Simulation summary

- Na2Ta2Se3S [P3m1], -1% biaxial strain in the (0001) plane: DFT (r2SCAN) hole effective mass (harmonic mean over directions) 0.674 mₑ, strain energy Es 2.393 meV atom⁻¹, mean in-plane stress σ∥ (positive = tensile) -1.896 GPa
- MgSc₂Rh [#123]: DFT-PBEsol V/N 19.5 Å3/atom